DFT results

formula & case & theory & remark & result \\
\hline
sublimation Ga2(OSiMe3)2H4(s) → Ga2(OSiMe3)2H4(g) & molecular crystal, space group C2/c, 2 formula units per primitive cell, hypothetical packing copied from the Al analogue & r²SCAN+rVV10//rev-vdW-DF2 & the same calculation in rev-vdW-DF2 missed its lab check on differences between like compounds & static sublimation energy (no vibrations) 87.5 kJ/mol; sublimation enthalpy at 298 K (estimated as the static energy minus 2RT) 82.5 kJ/mol \\
solid Mg(C5Me5)2 & molecular crystal, space group P21/c, 6 formula units per primitive cell & rev-vdW-DF2 & this method missed its lab check on differences between like compounds; this functional's sublimation energies depend on the pseudopotentials & static sublimation energy (no vibrations) 111.6 kJ/mol; sublimation enthalpy at 298 K (estimated as the static energy minus 2RT) 106.6 kJ/mol; energy to separate the crystal into unrelaxed molecules 117.2 kJ/mol; energy change of a free molecule on relaxing from its shape in the crystal -5.5 kJ/mol \\
solid Ti(C6H8N)(NMe2)2Cl (C6H8N has SMILES Cc1ccc(C)[n-]1) & molecular crystal, space group P21/c, 4 formula units per primitive cell & r²SCAN+rVV10//rev-vdW-DF2 & the same calculation in rev-vdW-DF2 missed its lab check on differences between like compounds & static sublimation energy (no vibrations) 116.3 kJ/mol; sublimation enthalpy at 298 K (estimated as the static energy minus 2RT) 111.3 kJ/mol \\
solid Hf(mmp)2(OtBu)2 & molecular crystal, space group P212121, 4 formula units per primitive cell, an ordered model of a disordered crystal & r²SCAN-D4//rev-vdW-DF2 & the same calculation in rev-vdW-DF2 missed its lab check on differences between like compounds & static sublimation energy (no vibrations) 112.9 kJ/mol; sublimation enthalpy at 298 K (estimated as the static energy minus 2RT) 108.0 kJ/mol; D4 dispersion part of the static sublimation energy 77.2 kJ/mol \\
sublimation 1/2 Ga2(C5H10N)2H4(s) → GaC5H12N(g) (C5H10N has SMILES C1CC[N-]CC1) & molecular crystal, space group P21/c, 2 formula units per primitive cell & r²SCAN+rVV10//rev-vdW-DF2 & the same calculation in rev-vdW-DF2 missed its lab check on differences between like compounds & static sublimation energy (no vibrations) 156.4 kJ/mol; sublimation enthalpy at 298 K 150.4 kJ/mol \\
solid Ru(C5H4Me)(CO)2I & molecular crystal, space group P-1, 2 formula units per primitive cell & r²SCAN+rVV10//rev-vdW-DF2 & the same calculation in rev-vdW-DF2 missed its lab check on differences between like compounds & static sublimation energy (no vibrations) 110.4 kJ/mol; sublimation enthalpy at 298 K 105.6 kJ/mol \\
solid W(C4H7)(C5H5)(CO)2 (C4H7 has SMILES C=C([CH2-])C) & molecular crystal, space group P21/c, 4 formula units per primitive cell, hypothetical packing copied from the Cr analogue & rev-vdW-DF2 & this method missed its lab check on differences between like compounds; this functional's sublimation energies depend on the pseudopotentials & static sublimation energy (no vibrations) 105.2 kJ/mol; sublimation enthalpy at 298 K (estimated as the static energy minus 2RT) 100.2 kJ/mol; energy to separate the crystal into unrelaxed molecules 108.6 kJ/mol; energy change of a free molecule on relaxing from its shape in the crystal -3.4 kJ/mol \\
solid Co(C12H20P)(acac) (C12H20P has SMILES CC(C)(C)c1ccc(C(C)(C)C)[p-]1) & molecular crystal, space group P-1, 2 formula units per primitive cell & rev-vdW-DF2 & this method missed its lab check on differences between like compounds; this functional's sublimation energies depend on the pseudopotentials & static sublimation energy (no vibrations) 130.5 kJ/mol; sublimation enthalpy at 298 K (estimated as the static energy minus 2RT) 125.6 kJ/mol; energy to separate the crystal into unrelaxed molecules 133.8 kJ/mol; energy change of a free molecule on relaxing from its shape in the crystal -3.3 kJ/mol \\
1/3 Ru$_3$(CO)$_{12}$(s) → RuC$_4$O$_4$(g) & molecular crystal, space group P21/c, 4 formula units per primitive cell & rev-vdW-DF2 & this method missed its lab check on differences between like compounds; this functional's sublimation energies depend on the pseudopotentials & static sublimation energy (no vibrations) 157.3 kJ/mol; sublimation enthalpy at 298 K 151.0 kJ/mol \\
solid C20H28N8Si (SMILES Cc1cc(C)n([Si](n2nc(C)cc2C)(n2nc(C)cc2C)n2nc(C)cc2C)n1) & molecular crystal, space group P-1, 4 formula units per primitive cell & r²SCAN-D4//rev-vdW-DF2 & the same calculation in rev-vdW-DF2 missed its lab check on differences between like compounds & static sublimation energy (no vibrations) 138.3 kJ/mol; sublimation enthalpy at 298 K (estimated as the static energy minus 2RT) 133.3 kJ/mol; D4 dispersion part of the static sublimation energy 94.4 kJ/mol \\
solid C7H12Cl3N3Si (SMILES Cl[Si-]1(Cl)(Cl)N2CCC[N+]3=C2N1CCC3) & molecular crystal, space group P21/c, 4 formula units per primitive cell & PBE0-D4//rev-vdW-DF2 & the same calculation in rev-vdW-DF2 missed its lab check on differences between like compounds & static sublimation energy (no vibrations) 124.2 kJ/mol; sublimation enthalpy at 298 K (estimated as the static energy minus 2RT) 119.3 kJ/mol; D4 dispersion part of the static sublimation energy 101.6 kJ/mol \\
solid Hf(C7H13N2)2(NMe2)2 (C7H13N2 has SMILES CN=C(C)C=C(C)[N-]C) & molecular crystal, space group P21/c, 4 formula units per primitive cell, hypothetical packing copied from the Zr analogue & rev-vdW-DF2 & this method missed its lab check on differences between like compounds; this functional's sublimation energies depend on the pseudopotentials & static sublimation energy (no vibrations) 136.9 kJ/mol; sublimation enthalpy at 298 K (estimated as the static energy minus 2RT) 132.0 kJ/mol; energy to separate the crystal into unrelaxed molecules 141.9 kJ/mol; energy change of a free molecule on relaxing from its shape in the crystal -4.9 kJ/mol \\
sublimation 1/2 Al2(mmp)2Cl4(s) → AlC5Cl2H11O2(g) & molecular crystal, space group P21/c, 2 formula units per primitive cell, hypothetical packing copied from the Ga analogue & rev-vdW-DF2 & this method missed its lab check on differences between like compounds; this functional's sublimation energies depend on the pseudopotentials & static sublimation energy (no vibrations) 175.7 kJ/mol; sublimation enthalpy at 298 K (estimated as the static energy minus 2RT) 170.8 kJ/mol \\
solid GeF4 & molecular crystal, space group I-43m, 1 formula unit per primitive cell & PBE0-D4//rev-vdW-DF2 & the same calculation in rev-vdW-DF2 missed its lab check on differences between like compounds & static sublimation energy (no vibrations) 46.1 kJ/mol; sublimation enthalpy at 298 K 41.1 kJ/mol; D4 dispersion part of the static sublimation energy 32.2 kJ/mol \\
solid Zr(C14H25N2)2(NMe2)2 (C14H25N2 has SMILES CC(=NC1CCCCC1)[N-]C1CCCCC1) & molecular crystal, space group P21/c, 4 formula units per primitive cell & r²SCAN-D4//rev-vdW-DF2 & the same calculation in rev-vdW-DF2 missed its lab check on differences between like compounds & static sublimation energy (no vibrations) 155.2 kJ/mol; sublimation enthalpy at 298 K (estimated as the static energy minus 2RT) 150.2 kJ/mol; D4 dispersion part of the static sublimation energy 116.2 kJ/mol \\
solid Zr(C11H19O4)2(NEt2)2 (C11H19O4 has SMILES CC(C)(C)OC(=O)C=C([O-])OC(C)(C)C) & molecular crystal, space group P-1, 4 formula units per primitive cell, hypothetical packing copied from the Hf analogue, an ordered model of a disordered crystal & rev-vdW-DF2 & this method missed its lab check on differences between like compounds; this functional's sublimation energies depend on the pseudopotentials & static sublimation energy (no vibrations) 170.7 kJ/mol; sublimation enthalpy at 298 K (estimated as the static energy minus 2RT) 165.8 kJ/mol; energy to separate the crystal into unrelaxed molecules 173.3 kJ/mol; energy change of a free molecule on relaxing from its shape in the crystal -2.6 kJ/mol \\
solid Al(C9H22N3Si)(Me)2 (C9H22N3Si has SMILES [CH2-][Si](C)(C)C1N(C)CN(C)CN1C) & molecular crystal, space group P21/c, 4 formula units per primitive cell & r²SCAN-D4//rev-vdW-DF2 & the same calculation in rev-vdW-DF2 missed its lab check on differences between like compounds & static sublimation energy (no vibrations) 103.9 kJ/mol; sublimation enthalpy at 298 K (estimated as the static energy minus 2RT) 99.0 kJ/mol; D4 dispersion part of the static sublimation energy 62.9 kJ/mol \\
crystalline Zr(NO$_3$)$_4$ & molecular crystal, space group P21/c, 4 formula units per primitive cell, hypothetical packing copied from the Ti analogue & PBE0-D4//rev-vdW-DF2 & the same calculation in rev-vdW-DF2 missed its lab check on differences between like compounds & static sublimation energy (no vibrations) 74.2 kJ/mol; sublimation enthalpy at 298 K 68.8 kJ/mol; D4 dispersion part of the static sublimation energy 77.1 kJ/mol \\
solid Al(C5H7O3)3 (C5H7O3 has SMILES COC(=O)C=C(C)[O-]) & molecular crystal, space group P-1, 2 formula units per primitive cell & rev-vdW-DF2 & this method missed its lab check on differences between like compounds; this functional's sublimation energies depend on the pseudopotentials & static sublimation energy (no vibrations) 144.1 kJ/mol; sublimation enthalpy at 298 K 139.2 kJ/mol; energy to separate the crystal into unrelaxed molecules 150.9 kJ/mol; energy change of a free molecule on relaxing from its shape in the crystal -6.8 kJ/mol \\
solid Ga(C7H13N2)(Me)2 (C7H13N2 has SMILES CN=C(C)C=C(C)[N-]C) & molecular crystal, space group Pmmn, 2 formula units per primitive cell, hypothetical packing copied from the Al analogue & PBE0-D4//rev-vdW-DF2 & the same calculation in rev-vdW-DF2 missed its lab check on differences between like compounds & static sublimation energy (no vibrations) 95.4 kJ/mol; sublimation enthalpy at 298 K 90.1 kJ/mol; D4 dispersion part of the static sublimation energy 95.3 kJ/mol \\
solid Zn(C8H11N2)(Et) (C8H11N2 has SMILES CC(C)N=Cc1ccc[n-]1) & molecular crystal, space group P21/c, 4 formula units per primitive cell & r²SCAN+rVV10//rev-vdW-DF2 & the same calculation in rev-vdW-DF2 missed its lab check on differences between like compounds & static sublimation energy (no vibrations) 115.5 kJ/mol; sublimation enthalpy at 298 K (estimated as the static energy minus 2RT) 110.6 kJ/mol \\
1/2 Mo$_2$Cl$_{10}$(s) → MoCl$_5$(g) & molecular crystal, space group Pnma, 4 formula units per primitive cell & rev-vdW-DF2 & this method missed its lab check on differences between like compounds; the crystal's electronic state is unsure; this functional's sublimation energies depend on the pseudopotentials & static sublimation energy (no vibrations) 99.9 kJ/mol; sublimation enthalpy at 298 K 95.1 kJ/mol \\
solid Zn(C10H23B2N2)2 (C10H23B2N2 has SMILES CB1[C-](C)B(C)N(C(C)C)N1C(C)C) & molecular crystal, space group P-1, 3 formula units per primitive cell, an ordered model of a disordered crystal & r²SCAN+rVV10//rev-vdW-DF2 & the same calculation in rev-vdW-DF2 missed its lab check on differences between like compounds & static sublimation energy (no vibrations) 147.5 kJ/mol; sublimation enthalpy at 298 K (estimated as the static energy minus 2RT) 142.6 kJ/mol \\
the sublimation 1/2 Rh2(C5HF6N2)4(MeCN)2(s) → RhC12F12H5N5(g) (C5HF6N2 has SMILES FC(F)(F)c1cc(C(F)(F)F)[n-]n1) & molecular crystal, space group P-1, 1 formula unit per primitive cell & rev-vdW-DF2 & this method missed its lab check on differences between like compounds; this functional's sublimation energies depend on the pseudopotentials & static sublimation energy (no vibrations) 373.3 kJ/mol; sublimation enthalpy at 298 K (estimated as the static energy minus 2RT) 368.3 kJ/mol \\
solid Ti(O2CtBu)3(OtBu) & molecular crystal, space group P21, 2 formula units per primitive cell & r²SCAN+rVV10//rev-vdW-DF2 & the same calculation in rev-vdW-DF2 missed its lab check on differences between like compounds & static sublimation energy (no vibrations) 139.5 kJ/mol; sublimation enthalpy at 298 K (estimated as the static energy minus 2RT) 134.5 kJ/mol \\
solid Al(C11H13N2O)(Me)2 (C11H13N2O has SMILES CC([O-])=CC(C)=NCc1ccccn1) & molecular crystal, space group Pnma, 4 formula units per primitive cell & rev-vdW-DF2 & this method missed its lab check on differences between like compounds; this functional's sublimation energies depend on the pseudopotentials & static sublimation energy (no vibrations) 120.0 kJ/mol; sublimation enthalpy at 298 K (estimated as the static energy minus 2RT) 115.1 kJ/mol; energy to separate the crystal into unrelaxed molecules 135.3 kJ/mol; energy change of a free molecule on relaxing from its shape in the crystal -15.2 kJ/mol \\
the sublimation In2(C2H7N2)2(Me)4(s) → In2(C2H7N2)2(Me)4(g) (C2H7N2 has SMILES CN(C)[NH-]) & molecular crystal, space group P-1, 1 formula unit per primitive cell, hypothetical packing copied from the Ga analogue & r²SCAN+rVV10//rev-vdW-DF2 & the same calculation in rev-vdW-DF2 missed its lab check on differences between like compounds; the real compound may be bridged, and far less volatile & static sublimation energy (no vibrations) 110.3 kJ/mol; sublimation enthalpy at 298 K 104.3 kJ/mol \\
solid Al(iPr-guan)2H & molecular crystal, space group P21/c, 4 formula units per primitive cell & r²SCAN+rVV10//rev-vdW-DF2 & the same calculation in rev-vdW-DF2 missed its lab check on differences between like compounds & static sublimation energy (no vibrations) 141.7 kJ/mol; sublimation enthalpy at 298 K (estimated as the static energy minus 2RT) 136.8 kJ/mol \\
solid Al(C7H11N2)(Me)2 (C7H11N2 has SMILES CN(C)Cc1ccc[n-]1) & molecular crystal, space group P21/c, 4 formula units per primitive cell & PBE0-D4//rev-vdW-DF2 & the same calculation in rev-vdW-DF2 missed its lab check on differences between like compounds & static sublimation energy (no vibrations) 90.7 kJ/mol; sublimation enthalpy at 298 K (estimated as the static energy minus 2RT) 85.7 kJ/mol; D4 dispersion part of the static sublimation energy 81.4 kJ/mol \\
solid C12H27B (SMILES CC(C)(C)B(C(C)(C)C)C(C)(C)C) & molecular crystal, space group P63 & rev-vdW-DF2 & this method missed its lab check on differences between like compounds; this functional's sublimation energies depend on the pseudopotentials & static sublimation energy (no vibrations) 78.8 kJ/mol; sublimation enthalpy at 298 K 75.7 kJ/mol; energy to separate the crystal into unrelaxed molecules 80.1 kJ/mol; energy change of a free molecule on relaxing from its shape in the crystal -1.3 kJ/mol \\
solid Zr(C9H13)(C5H5)Cl2 (C9H13 has SMILES CCCCc1ccc[cH-]1) & molecular crystal, space group Pna21, 4 formula units per primitive cell & rev-vdW-DF2 & this method missed its lab check on differences between like compounds; this functional's sublimation energies depend on the pseudopotentials & static sublimation energy (no vibrations) 129.9 kJ/mol; sublimation enthalpy at 298 K (estimated as the static energy minus 2RT) 124.9 kJ/mol; energy to separate the crystal into unrelaxed molecules 136.5 kJ/mol; energy change of a free molecule on relaxing from its shape in the crystal -6.6 kJ/mol \\
crystalline W(C$_6$H$_6$)(CO)$_3$ & molecular crystal, space group P21/m, 2 formula units per primitive cell & r²SCAN-D4//rev-vdW-DF2 & the same calculation in rev-vdW-DF2 missed its lab check on differences between like compounds & static sublimation energy (no vibrations) 111.0 kJ/mol; sublimation enthalpy at 298 K 103.9 kJ/mol; D4 dispersion part of the static sublimation energy 49.0 kJ/mol \\